DFT results

| Compound | Space group | System | experiment | Method | Result |
|---|---|---|---|---|---|
| KTl2In3Te2Se4 | I4/mcm | (1 0 0) face | - | r²SCAN+rVV10 | surface energy per unit area 0.32 J/m² |
| Cs3MgCl5 | I4/mcm | (3 0 1) face | - | r²SCAN+rVV10 | surface energy per unit area 0.26 J/m² |
| TiMnFeCo | F-43m | (1 1 0) face | - | r2SCAN | E_vac − EF 4.61 eV |
| W4Mo3As14Te14 | P3 | - | - | optB86b-vdW | ρ_calc 6.79 g/cc |
| SrSn3(PO4)4 | P2_1 | - | - | PBEsol | magnetization M 0.00 μB/atom |
| MgGaAlON2 | Cmc2_1 | - | - | r2SCAN | B0 162 GPa |
| chalcopyrite CdSnAs2 | - | - | band gap = 0.26 eV (chalcopyrite, 298 K) | HSE06 | calculated electronic band gap 0.22 eV |
| GaCrO4 | Cmcm | - | - | r²SCAN+U | B0 107 GPa |
| Sr2GaPbN | P2_1/m | - | - | r²SCAN+rVV10 | formation energy from the elements -0.76 eV/atom |
| fcc Cu | - | - | bulk modulus = 140 GPa (293 K, soft) | r2SCAN | B0 163 GPa |
| La2ON | I4_1/amd | - | - | r²SCAN+rVV10 | atomic volume 17.6 Å³ per atom |
| LiPa2TaO8 | C2221 | - | - | r2SCAN | magnetization M 0.00 μB/atom |
| Li3MgBeAl7Sb4Te8 | P1 | - | - | HSE06 | calculated electronic band gap Eg with SOC included 1.88 eV |
| Pd6Hg2B | Fm-3m | - | - | r2SCAN | ρ_calc 12.70 g/cc; decomposition energy ΔEd (compound minus competing phases) -62 meV atom⁻¹; cohesive energy of the solid 3.82 eV/atom; DOS(EF) 0.27 per eV per atom |
| CuIn5Al4F30 | P-1 | (001) surface | - | r²SCAN+rVV10 | ionisation potential from a semi-local functional 10.94 eV; semi-local DFT electron affinity (EA) 8.72 eV |
| LiCaP | Pnma | - | - | r2SCAN | formation energy from the elements -1.20 eV/atom |